Simulation summary

- Sb<sub>2</sub>Ga<sub>2</sub>YN<sub>5</sub> (I-4m2): DFT (PBEsol) D(E) averaged from about 0.4 eV below to about 0.4 eV above E<sub>F</sub> 0.315 states/eV per atom
- Ti4CN3 (Cmmm), neutral C-on-N antisite (site 1 of 2), 32-atom cell: AM05 D(E) averaged from about 0.4 eV below to about 0.4 eV above E<sub>F</sub> 0.351 states/eV per atom
- Ta2NbC3 (C2/m), Ti substituting for Nb, 1 in 5: DFT (PBE) D(E) averaged from about 0.4 eV below to about 0.4 eV above E<sub>F</sub> 0.332 states/eV per atom
- Al<sub>4</sub>NiCoRu<sub>2</sub> (Cmmm): r2SCAN meta-GGA D(E) averaged from about 0.4 eV below to about 0.4 eV above E<sub>F</sub> 0.450 states/eV per atom
- Ru<sub>2</sub>Si (Pnma), neutral Ru-site vacancy (site 2 of 2), 24 atoms/cell: DFT (PBEsol) D(E) averaged from about 0.4 eV below to about 0.4 eV above E<sub>F</sub> 0.856 states/eV per atom
- θ-CuAl<sub>2</sub> (I4/mcm), neutral Al on the Cu site, 24 atoms/cell: DFT-LDA D(E) averaged from about 0.4 eV below to about 0.4 eV above E<sub>F</sub> 0.305 states/eV per atom
- Sn<sub>2</sub>Cd<sub>3</sub>Ag<sub>3</sub> (Pmm2), Sn-site Ga (12-fold site), 25% Ga-doped: RPBE D(E) averaged from about 0.4 eV below to about 0.4 eV above E<sub>F</sub> 0.323 states/eV per atom
- AlBAsSb (R3m): rSCAN D(E) averaged from about 0.4 eV below to about 0.4 eV above E<sub>F</sub> 0.138 states/eV per atom
- InAuSeTe (R3m), In-site Pb, substituted fraction x = 1/7: PBEsol+D3(BJ) (remark: doubtful) D(E) averaged from about 0.4 eV below to about 0.4 eV above E<sub>F</sub> 0.212 states/eV per atom
- Ni4Al3Sn (Im-3m): DFT-LDA D(E) averaged from about 0.4 eV below to about 0.4 eV above E<sub>F</sub> 0.384 states/eV per atom
- NaBi3 (Pm-3m): DFT-LDA D(E) averaged from about 0.4 eV below to about 0.4 eV above E<sub>F</sub> 0.558 states/eV per atom
- rock-salt TaC (Fm-3m), N substituting for C, 1 in 16: DFT (PBEsol) D(E) averaged from about 0.4 eV below to about 0.4 eV above E<sub>F</sub> 0.295 states/eV per atom